Calculated properties

NiAs-type titanium(II) selenide (P63/mmc), Ge at the Ti position (GeTi), 1 in every 18 substituted by GAM (remark: doubtful: it relaxed to a cell whose proportions differ from the given one's by over 8%) => density of states within about 0.4 eV of the Fermi level 0.624 states/eV per atom